The (0001) facet of hcp metallic silver (film 11.8 angstroms in thickness) was studied in DFT (LDA), where its average DOS within approximately ±0.2 eV of the Fermi level equals 0.292 states/eV per atom.
Within DFT-PBE, orthorhombic ordered Zr<sub>0.5</sub>Ti<sub>0.5</sub>Si<sub>2</sub> [F222] (remark: doubtful: it includes the strain energy of another functional's geometry) is found to have a formation enthalpy of -0.53 eV per atom.
Within DFT-PBEsol, monoclinic NiVTe<sub>4</sub> [P2<sub>1</sub>/m] is found to have a shortest nearest-neighbor distance of 2.529 Å.
The (0001) surface of ilmenite NiTiO3 [R-3] (4.6 Å film) was studied in DFT-PBE, where its electron affinity (EA) equals 2.23 eV.